According to HSE, trigonal strontium magnesium iron hydride SrMg2FeH8 in No. 164 has a computed bandgap of 3.9 eV.
At the r²SCAN level, tetragonal lanthanum rhenium nitride La5Re3N11 in No. 123 shows a volume per atom of 14 Å3/atom.